DFT results

Cs2LaScCd2S6 (C2/m) (1 + 1 superlattice) was studied in r2SCAN, where its La–neighbour distance averaged over the 6 closest atoms equals 2.913 Å and its Sc–neighbour distance averaged over the 6 closest atoms equals 2.700 Å.